Crystal  Space group  Functional  Remark  Enthalpy of formation [eV/atom]  expt.
BNbO4  No. 82  DFT-r2SCAN  -  -2.64  -
Al6Os2FeTi2Hf  No. 44  DFT-r2SCAN  -  -0.47  -
Mo4W3Nb2  No. 164  r2SCAN+SOC  -  -0.09  -
Ba2CaTaSe6  C2/m  DFT-PBEsol  -  -1.39  -
SrCaRuH6  F-43m  RPA@r2SCAN  -  -0.62  -
Ga5InPd2Ir4  No. 139  DFT-r2SCAN  -  -0.42  -
Ga5CuY  No. 123  DFT-HSE06  -  -0.35  -
SrGaAlS4  P4/nbm  r2SCAN+rVV10+SOC  -  -1.59  -
Na2ThAs2  P-3m1  DFT-PBEsol  -  -0.81  -
Ga2Al2P3Bi  P3m1  PBEsol+D3  doubtful: it includes the strain energy of another functional's geometry  -0.27  -
KFrI2  No. 166  r2SCAN+rVV10  doubtful: it includes the strain energy of another functional's geometry  -1.88  -
Ti2Si3  No. 194  DFT (LDA)  -  -0.44  -
Y3PBi2  No. 164  MACE-MPA-0 (machine-learned potential)  -  -1.11  -
AlAg4  No. 71  DFT-HSE06  -  -0.03  -
PbAuNi2  No. 123  rSCAN  -  0.17  -
Ga2Ag2SSe3  No. 160  optB86b-vdW  doubtful: it includes the strain energy of another functional's geometry  -0.06  -
CaPbF4  No. 141  PET-MAD-S 1.6 (machine-learned potential)  -  -3.41  -
AlIn4As3Sb2  No. 8  DFT-r2SCAN  -  -0.34  -
GaCuPt2  No. 65  rev-vdW-DF2  -  -0.41  -
Mg4SbAs7  No. 1  DFT-r2SCAN  -  -0.37  -
RhPtAl2  I4/mmm  mBEEF  -  -1.23  -
AlZnY2  No. 38  vdW-DF3-opt1  -  -0.39  -
Ga4InSb3P2  No. 44  DFT-HSE06  -  -0.28  -
Cs2MgC2O6  R-3m  MACE-MPA-0 (machine-learned potential)  -  -2.00  -
PdFe4V  No. 216  OFR2  doubtful  -0.05  -
Co2Al2Ge  P-3m1  SevenNet-0 (machine-learned potential)  -  -0.47  -
GaN  P42/mnm  RPA@r2SCAN  -  -0.58  GaN (P63mc): formation enthalpy = -37.7 kcal/mol (N2 equilibrium pressure)
GaSnSr2Si  No. 6  RPA@r2SCAN  -  -0.49  -
Zr3Pd5AuAl3  Imm2  r2SCAN+SOC  doubtful: it includes the strain energy of another functional's geometry  -0.80  -
Au3ZnAl2  P4/mmm  r2SCAN+rVV10  -  -0.25  -
Al4Ni2ScCa  No. 38  r2SCAN-L  doubtful: it includes the strain energy of another functional's geometry  -0.56  -
CuNbB  No. 189  WC  doubtful: it includes the strain energy of another functional's geometry  -0.27  -